{"formula": "orthorhombic InPd", "sg": "Cmcm, #63", "xc": "vdW-DF3-opt2", "volume [Å³ per atom]": 20.3}
{"formula": "Au3InSb2", "sg": "Cmcm", "xc": "HSE", "remark": "doubtful: it includes the strain energy of another functional's geometry", "energy of formation [eV per atom]": -0.09}
{"formula": "hexagonal Zr3CN2", "sg": "P-6m2, #187", "xc": "LDA", "density of states within about 0.4 eV of the Fermi level [states/eV per atom]": 0.268}
{"formula": "cubic perovskite TaNaO3", "xc": "LDA", "calculated band gap [eV]": 2.32, "measured": "TaNaO3 (phase not stated): band gap 4.0 eV (powder, NiO-loaded photocatalyst)"}